a-In-Ga-O (cation ratio In:Ga = 3:1), O atom (bonded to 3 In and 1 Ga; 3.09 Å from the defect) at an O vacancy with one H 3.6 Å away (charge -1; as H on metal; the missing O was bonded to 3 In and 1 Ga; the metals nearest to the vacant site are Ga at 1.3 Å, In at 1.7 Å, In at 2.6 Å, In at 2.6 Å and In at 3.7 Å) / LAK on r2SCAN geometries (remark: such values missed their lab check; a learned potential made the glass; metals trap two of the electrons, and in HSE06 such forms are almost never as stable as charge +1) / ¹⁷O C_Q: -2.69 MHz
lithium tantalate (LiTaO3) (R3c), (10-11) slab, LiNbO3-type, slab thickness 16.9 Å, relaxation in 1×1 periodicity, corrugated cleavage interlocking by 0.60 Å, O outermost on each face, Ta lying 1.58 Å under the outermost atom of one face / r²SCAN (remark: may depend on the slab's thickness; the slab may have begun to change phase, so it may depend on the thickness) / z − z_bulk (z along the outward surface normal): -0.47 Å / magnitude of the lateral shift from the unrelaxed bulk position: 0.32 Å / Bader charge: 2.75 e / minimum Ta-O distance: 1.792 Å
reaction SiN(C(CH3)(NCH3))(CH3)* → Me-amd* + Si* on Co/Si-terminated CoSi2(110), Me-amd: N,N'-dimethylacetamidinate / harmonic transition-state theory on RPBE//rev-vdW-DF2 / log10 of the forward rate coefficient in s⁻¹ at 200 °C: 0.6 / log10 of the forward rate coefficient in s⁻¹ at 300 °C: 2.5 / log10 of the forward rate coefficient in s⁻¹ at 400 °C: 3.9 / log10 of the reverse reaction rate per site in s⁻¹ at unit coverages and 300 °C: 6.3
amorphous Ta2O5 surface at a coverage of 4.7 OH per nm², O atom (in C8H20N2OTa; bonded to H and Ta) of the adsorbed product of the step O-Ta(NtBu)(NEt2)2* + H2O → O-Ta(NtBu)(NEt2)(OH)* + HNEt2 (earlier: Ta(NtBu)(NEt2)3 binds at O-H and loses NEt2 as HNEt2), adsorption density 0.79 nm⁻² / r2SCAN+rVV10 (remark: one small patch, and a learned potential made the glass; the surface is metastable, as it has a lower form; the product may have lower forms) / internuclear distance of the oxygen-hydrogen bond: 0.96 Å / internuclear distance of the oxygen-tantalum bond: 1.91 Å / height relative to the topmost heavy atom of the surface before adsorption: 2.6 Å